Q: What does r²SCAN give for WMoSn in I4/mmm?
A: The number of 5p electrons per tin atom in filled states is 2.6 and the occupied Sn 5p band centre relative to E_F is -3.63 eV.

Q: What does r²SCAN + SOC give for LuInF6 in Fm-3m?
A: The VB spin splitting is 0.00 meV, the valence-band linear Rashba/Dresselhaus spin-splitting coefficient is 0.00 eV Å, the conduction-electron spin splitting is 0.00 meV and the spin-splitting coefficient α for conduction electrons is 0.00 eV Å.